DFT results

We ran LAK on r2SCAN geometries on an O atom (bonded to 3 Ga; 3.29 Å from the defect) at an O vacancy (charge 0; the missing O was bonded to 1 In, 2 Ga and 1 Zn; nearest metals Ga at 1.5 Å, Ga at 1.7 Å, Zn at 2.2 Å, In at 2.4 Å and Ga at 3.5 Å) in glassy InGaZnO4 (remark: such values missed their lab check; a learned potential made the glass) and found that its ¹⁷O quadrupolar coupling constant C_Q is 5.14 MHz.